{"compound": "wurtzite gallium nitride", "space_group": "P63mc, no. 186", "system": "F at an interstitial site adjacent to a P dopant on a N site, charge +3, C1 symmetry", "method": "r²SCAN", "remark": "the structure may be metastable in r2SCAN", "defect bond length d_P-N (shortest) [angstrom]": 1.708, "defect bond length d_F-Ga (shortest) [angstrom]": 1.929, "net μ_spin [μ_B]": 0}